DFT results

BiNiPbF [P4/nmm], uniaxial [001] strain of +1.5% by PBEsol → power reflection coefficient at 589 nm 49.37 %, refractive index at 589 nm 2.803, extinction coefficient κ (λ = 589 nm) 2.772, refractive index at 193 nm 0.989, extinction coefficient κ (λ = 193 nm) 1.865
tetragonal SnSrO3 [I4/mcm], uniaxial ε_[110] = -3.6%, ε_⊥ = 0 by HSE06+BSE → power reflection coefficient at 589 nm 11.23 %, refractive index at 589 nm 2.008
KNiO6I [P312], +2.4% uniaxial strain along [0001] by PBEsol (remark: doubtful: two programs disagree under PBEsol) → power reflection coefficient at 589 nm 23.31 %, extinction coefficient κ (λ = 589 nm) 0.863, refractive index at 193 nm 1.266
Pb2HfCaO6 [F-43m] by HSE06+BSE → power reflection coefficient at 589 nm 16.57 %, refractive index at 589 nm 2.373
CuAgSeO4 [I-4], constrained to the AgCuSO4 lattice by PBEsol → power reflection coefficient at 589 nm 12.34 %, refractive index at 589 nm 1.979, extinction coefficient κ (λ = 589 nm) 0.394, refractive index at 193 nm 1.666, extinction coefficient κ (λ = 193 nm) 0.975
RhCaO [P4_2/mmc] by r2SCAN (remark: doubtful) → power reflection coefficient at 589 nm 55.07 %, refractive index at 589 nm 1.831, extinction coefficient κ (λ = 589 nm) 2.879
MnAgS2 [P6_3/mmc] by rMS-RPBEl → power reflection coefficient at 589 nm 38.39 %, refractive index at 589 nm 3.481, extinction coefficient κ (λ = 589 nm) 1.588, refractive index at 193 nm 1.310, extinction coefficient κ (λ = 193 nm) 1.337
GaAlNAs [Pmm2] by r2SCAN → power reflection coefficient at 589 nm 24.78 %, refractive index at 589 nm 2.947, extinction coefficient κ (λ = 589 nm) 0.305, refractive index at 193 nm 2.358, extinction coefficient κ (λ = 193 nm) 2.465
RuZrSi [P-62m] by r2SCAN (remark: doubtful: the k-mesh, or the interpolation on it, may be too coarse) → power reflection coefficient at 589 nm 54.01 %, refractive index at 589 nm 4.288, extinction coefficient κ (λ = 589 nm) 3.054
Th2FeSnN2As2 [P-4m2] by BEEF-vdW → power reflection coefficient at 589 nm 42.00 %, refractive index at 589 nm 4.202, extinction coefficient κ (λ = 589 nm) 1.386, refractive index at 193 nm 1.177, extinction coefficient κ (λ = 193 nm) 2.173
RuHf7 [I4/mmm] by TASK → power reflection coefficient at 589 nm 53.43 %, refractive index at 589 nm 3.019, extinction coefficient κ (λ = 589 nm) 3.127, refractive index at 193 nm 1.694, extinction coefficient κ (λ = 193 nm) 2.251
Ag3GeS4 [Pmn2_1], uniaxial [001] strain of -1% by r2SCAN → power reflection coefficient at 589 nm 12.94 %, refractive index at 589 nm 2.107, extinction coefficient κ (λ = 589 nm) 0.168, refractive index at 193 nm 2.259, extinction coefficient κ (λ = 193 nm) 1.348
HNiS2 [Pmn2_1] by LAK → power reflection coefficient at 589 nm 34.01 %, refractive index at 589 nm 3.172, extinction coefficient κ (λ = 589 nm) 1.349, refractive index at 193 nm 1.437, extinction coefficient κ (λ = 193 nm) 0.996
Hg2ZnSeTe2 [P3m1], at 6 GPa by PBEsol → power reflection coefficient at 589 nm 36.06 %, refractive index at 589 nm 3.542, refractive index at 193 nm 1.488, extinction coefficient κ (λ = 193 nm) 2.226
TaBiSe4 [Pnna] by r2SCAN → power reflection coefficient at 589 nm 50.62 %, refractive index at 589 nm 3.708, extinction coefficient κ (λ = 589 nm) 2.805, refractive index at 193 nm 1.407, extinction coefficient κ (λ = 193 nm) 1.724
Ti3TaC2Ge2 [Pmm2], uniaxial ε_[001] = +1.6%, ε_⊥ = 0 by PBEsol → power reflection coefficient at 589 nm 49.08 %, refractive index at 589 nm 3.839, extinction coefficient κ (λ = 589 nm) 2.597, refractive index at 193 nm 1.512, extinction coefficient κ (λ = 193 nm) 2.553
ordered Cu3Si0.5Ge0.5 [Pmm2], uniaxial [100] strain of -1% by r2SCAN → power reflection coefficient at 589 nm 45.81 %, refractive index at 589 nm 2.777, extinction coefficient κ (λ = 589 nm) 2.496, refractive index at 193 nm 1.496, extinction coefficient κ (λ = 193 nm) 2.008
Ag3Ti [Fm-3m] by PBEsol → power reflection coefficient at 589 nm 44.65 %, refractive index at 589 nm 2.935, extinction coefficient κ (λ = 589 nm) 2.393, refractive index at 193 nm 1.243, extinction coefficient κ (λ = 193 nm) 2.035
MnNiZn6 [I4/mmm], at 6 GPa by PBEsol → power reflection coefficient at 589 nm 52.38 %, refractive index at 589 nm 2.507, extinction coefficient κ (λ = 589 nm) 2.960, refractive index at 193 nm 0.985, extinction coefficient κ (λ = 193 nm) 2.201
TlMg5Ag4 [P4/mmm] by PBEsol → power reflection coefficient at 589 nm 81.12 %, refractive index at 589 nm 1.176, extinction coefficient κ (λ = 589 nm) 4.493, refractive index at 193 nm 0.540, extinction coefficient κ (λ = 193 nm) 1.357
Sn5Ge6C [P3m1] by r2SCAN → power reflection coefficient at 589 nm 42.39 %, refractive index at 589 nm 4.011, extinction coefficient κ (λ = 589 nm) 1.655, refractive index at 193 nm 0.806, extinction coefficient κ (λ = 193 nm) 2.349
GeH4 [Pmma] by LDA → power reflection coefficient at 589 nm 11.09 %, extinction coefficient κ (λ = 589 nm) 0.731, refractive index at 193 nm 1.395, extinction coefficient κ (λ = 193 nm) 1.216
In5RhHf [P4/mmm], under 0.5 GPa by PBEsol → power reflection coefficient at 589 nm 54.80 %, refractive index at 589 nm 3.222, extinction coefficient κ (λ = 589 nm) 3.269, refractive index at 193 nm 0.830, extinction coefficient κ (λ = 193 nm) 2.461
Nb2Co3Zn2 [R-3m], spins ferromagnetic by r2SCAN → power reflection coefficient at 589 nm 49.32 %, refractive index at 589 nm 3.873, extinction coefficient κ (λ = 589 nm) 2.612, refractive index at 193 nm 1.158, extinction coefficient κ (λ = 193 nm) 2.472